Crystal  Case  Theory  Remark  Reaction energy (each species adsorbed separately) [eV]
the reaction H2O* → OH* + H* on Rh(111) precovered with 1.9 (MeCp) per nm²  1.57 nm² cell  rev-vdW-DF2  not checked against measurements  -0.09
*CCHCHCHCC + *O → *CCCHCHCC + *OH on Ir(100)  -  r2SCAN+rVV10//rev-vdW-DF2  not checked against measurements  -0.50
the reaction cyclo[CCCHCHCH]* → CCHCHCHC* on Pt(111)  -  r2SCAN+rVV10//rev-vdW-DF2  not checked against measurements  -1.52
reaction CH3C* → CH3* + C* on Al-terminated D023-ZrAl3(110)  -  RPBE//rev-vdW-DF2  not checked against measurements  0.32